## the gas-phase dissociation Rh(CO)4⁻ → Rh(CO)3⁻ + CO
ωB97M-V//ωB97X-D3(BJ) results
remark: not checked against measurements
dissociation energy at 0 K: 1.23 eV

## gas-phase fragmentation [InH₂(OH₂)]⁺ → [InH₂]⁺ + H₂O
ωB97M-V//ωB97X-D3(BJ) results
remark: not checked against measurements
dissociation energy at 0 K: 1.26 eV

## the gas-phase ion-pair formation e⁻ + TaCl4(OAc) → TaCl4⁺ + OAc⁻ + e⁻
B2GP-PLYP-D3(BJ)//ωB97X-D3(BJ) results
remark: not checked against measurements
thermochemical threshold energy at 0 K: 8.31 eV

## monoclinic hafnia, oxygen-site bromine, in its lowest form at each charge
DFT-HSE06 results
remark: not checked against measurements
relaxation volume (charge 0): 8.9 Å³

## SiO₂ (amorphous, dried, strained and exposed Si, free OH: 1.4/nm²), O atom (in CH3O; bonded to C, and to Si of the surface) of reacted SiPh(OMe)3 (split into C8H11O2Si (on O) and CH3O (on Si)), coverage 0.69 per nm²
PBEsol ΔSCF on r²SCAN+rVV10 geometries results
remark: its lab check passed, but had no case like this; one small patch, and a learned potential made the glass; the surface is metastable, as it has a lower form; other products may be lower
core-level O 1s binding energy (from the vacuum level of the adsorbate-free surface, calibrated to one measured line): 537.53 eV
core-level O 1s binding-energy shift (relative to the substrate's own line): -0.64 eV

## SiCl₄ adsorbate on the (110) face of chlorinated rutile TiO₂, 2.6 terminal Cl/nm² and 2.6 bridging Cl/nm², coverage 0.87 per nm², intact
rev-vdW-DF2//r²SCAN+rVV10 results
remark: not checked against measurements; depends on the slab's thickness
adsorption energy (negative if bound): -0.46 eV

## amorphous Ga2O3, O atom (bonded to 3 Ga; 3.53 Å from the defect) at interstitial H (charge -1; as a hydroxyl; nearest metals Ga at 2.0 Å, Ga at 2.5 Å, Ga at 2.5 Å, Ga at 3.1 Å and Ga at 3.7 Å)
HSE06 on r²SCAN geometries results
remark: such values missed their lab check; a learned potential made the glass; metals trap two of the electrons, and in HSE06 such forms are almost never as stable as charge +1
quadrupole coupling C_Q of ¹⁷O: 4.64 MHz

## Ta impurity in the Σ5 (001) twist GB of bcc Mo, one solute atom per 0.99 nm²
RPBE results
remark: only its sign in r2SCAN was checked against measurements
Rice-Wang change in the work of separation per solute atom (negative if embrittling) (solute at its most stable site on either fracture surface): 0.17 eV